DFT results

Sn substituting for Sb (site 3 of 3) in In4Al2As3Sb3 (space group P3m1, No. 156) (1 in 9) was studied in PBE+D3 (remark: doubtful: it includes the strain energy of another functional's geometry), where its energy of substitution equals 0.98 eV.
Within SevenNet-l3i5 (machine-learned potential), As substituting for Ge (site 3 of 4) in SnSi3Ge4 (space group P3m1) (1 in 16) is found to have an energy of substitution of 0.23 eV.
In substituting for Ge (5-fold site) in LaIrGe3 (space group I4mm, No. 107) (1 in 15) was studied in r²SCAN+SOC (remark: doubtful: it includes the strain energy of another functional's geometry), where its energy of substitution equals 0.62 eV.
Within DFT-r2SCAN, Al substituting for Zn in ordered Zn0.25Cd0.75O (space group P-43m, No. 215) (1 in 4) (remark: doubtful) is found to have an energy of substitution of -4.35 eV.
I substituting for Te in ordered CdSe0.5Te0.5 (space group R3m, No. 160) (under -1.2% of biaxial strain in the (0001) plane ({111} on the underlying cubic axes), 1 in 7) was studied in revPBE+D3(BJ) (remark: doubtful: it includes the strain energy of another functional's geometry), where its energy of substitution equals 0.16 eV.
Sc substituting for Ti in Mn2TiSnO6 (space group R3, No. 146) (1 in 4) was studied in DFT-r2SCAN (remark: doubtful: it includes the strain energy of another functional's geometry), where its energy of substitution equals -0.12 eV.
Se substituting for S (next to 1 Sn and 2 Zr) in ZrSnS4 (space group Imma, No. 74) (1 in 16) was studied in DFT-PBE, where its energy of substitution equals 0.14 eV.
Bi substituting for Si (site 2 of 5) in Si5CGe4 (space group R3m) (1 in 15) was studied in DFT-PBEsol, where its energy of substitution equals 1.45 eV.